Calculated properties

V_O near the a-SiO2/β-Ga2O3(010) interface, 0.8 Å into the β-Ga2O3 from interface 1, at a site bonded to 2 Ga + 1 Si by TASK (remark: one site in one model; includes a wider rearrangement of the stack; the same calculation in HSE06 missed its lab check) → transition level above valence band of β-Ga2O3 (+2/0) 2.27 eV
O_i near a-Al2O3 on β-Ga2O3(-201), 0.7 Å into the β-Ga2O3 from interface 1, bonded to 3 Ga at charge +1, bonded to 3 Ga at charge -2 by r2SCAN (remark: one site in one model; the defect moves or rebonds away from this site; not converged with the cell's size; its depth differs with its charge; the same calculation in HSE06 missed its lab check) → transition level above valence band of β-Ga2O3 (0/-2) 2.31 eV